Calculated properties

At the rev-vdW-DF2 level, LuCl2Br (C2/m) shows a formation enthalpy of -2.3 eV atom⁻¹.
At the MACE-MPA-0 (machine-learned potential) level, LiGaPb2O6 (P-31m) shows a single-crystal elastic constant C44 of 44.90 GPa, a VRH Poisson's ratio of 0.316, a speed of sound (longitudinal, polycrystalline) of 5.065 km s⁻¹, a transverse elastic wave velocity in the polycrystal of 2.627 km s⁻¹ and a Debye temperature from elastic wave velocities of 378.7 K.
At the PET-MAD-S 1.6 (machine-learned potential) level, the (101) surface of Zr2Sn (I4/mmm) (13.8 Å film) shows an E_surf of 1.8 J/m2.
At the PBEsol+DMFT level, Co3GaAl2In (C2/m) shows a largest screened d-shell local moment in the paramagnetic phase of 0.250 Bohr magnetons, a largest equal-time local magnetic moment of any d shell of 1.353 Bohr magnetons and a quasiparticle mass enhancement factor m*/m_b of 1.574.
At the LDA level, a free-standing 2D crystal of ordered WSe0.5Te1.5 (P21/m) (thickness 1 layer) shows a computed band gap of 1.2 eV.
According to HSE, the (010) face of CaRhZn (Pnma) (6.6 Å thick film) (remark: doubtful: it includes the strain energy of another functional's geometry) has an E_surf of 1.0 J/m2.
At the SOGGA11 level, a neutral antimony vacancy defect (Vac_Sb) (site 1 of 3) in In6Ga2As5Sb3 (Cm) (pure-element reservoirs, 32-atom supercell) (remark: doubtful: it includes the strain energy of another functional's geometry) shows an energy of formation of 1.3 eV.
According to LDA, Cs2Mn3Se4 (Ibam) (remark: not the ground state) has a maximum site-projected spin moment of 4.744 Bohr magnetons.
According to r²SCAN, a neutral silver vacancy defect (Vac_Ag) in RbAg3Te2 (P-3m1) (36-site supercell) has a M_tot per cell of 1 Bohr magnetons and a maximum site-projected spin moment of 0.272 Bohr magnetons.
At the HSE12s level, the (100) face of TiNbSi4 (C2/m) (13.6 Å thick film) (remark: doubtful: it includes the strain energy of another functional's geometry) shows an E_surf of 1.7 J/m2.
At the AM05 level, lead replacing magnesium (Pb_Mg) in antifluorite Mg2C (sublattice concentration 1/32) (remark: doubtful) shows a M_tot per cell of 0.216 Bohr magnetons and a maximum site-projected spin moment of 0.020 Bohr magnetons.
According to BEEF-vdW, a neutral barium vacancy defect (Vac_Ba) in Ba4Pd3 (I-43d) (28-atom cell, Ba-rich growth conditions) (remark: doubtful: it includes the strain energy of another functional's geometry) has an energy of formation of 1.3 eV.
According to HSE, a thin (001)-oriented layer of RbNaMgO2 (film thickness ~9 Å, plane indexed on the ordered lattice, Cs replacing the outermost Rb atoms) has a computed band gap of 2.7 eV.
At the evGW0@PBEsol level, ordered OsSi0.5Ge0.5 (P21) shows a median ħω of optical transitions of 3.605 eV.
According to MS-PBEl, the (10-10) face of HfNb2C3 (P-3m1) (5.5 Å thick film) has an electronic DOS in a window of about ±0.2 eV centered on the Fermi energy of 0.604 states/eV per atom.
At the HISS level, HfRh6Ge3P (P-6m2) shows an electronic DOS in a window of about ±0.4 eV centered on the Fermi energy of 0.299 states/eV per atom.
According to MACE-MPA-0 (machine-learned potential), La3YNi14 (R3m) has a compression modulus of 120 GPa.
According to HLE16, nitrogen replacing oxygen (N_O) (site 4 of 6) in RbMnO2 (P-1) (sublattice concentration 1/12) (remark: not the ground state; doubtful) has a computed largest energy gap near the Fermi level of 1.216 eV and a computed HOMO-LUMO gap of 1.216 eV.
At the r²SCAN level, a neutral tellurium vacancy defect (Vac_Te) in Pd2AuTe6 (P-31m) (pure-element reservoirs, 27-atom supercell) (remark: doubtful: the cells may differ in a second way, such as a distortion that only some of them made, so their differences needn't come from the stated change) shows an energy of formation of 0.7 eV.
At the TASK level, Co2NiPd (Pmm2) shows an electronic DOS in a window of about ±0.4 eV centered on the Fermi energy of 0.879 states/eV per atom, a near-E_F spin polarization of -73.12 % and a maximum site-projected spin moment of 2.051 Bohr magnetons.
According to r²SCAN, neutral magnesium on the palladium site (Mg_Pd) in MgPtPdAg (Pmmm) (pure-element reservoirs, 32-atom supercell) has an energy of formation of -0.6 eV.
According to HSE, ruthenium replacing iron (Ru_Fe) in FeIr7 (I4/mmm) (sublattice concentration 1/4) (remark: doubtful: it includes the strain energy of another functional's geometry) has a substitution energy E_sub of 0.8 eV.
At the r²SCAN level, the (100) face of SrGaAlSe4 (P4/nbm) (7.7 Å thick film) shows an IP of 6.4 eV.
At the GGA-PBEsol level, the (001) face of ScPtGe (Pnma) (11.1 Å thick film) shows an E_surf of 1.8 J/m2.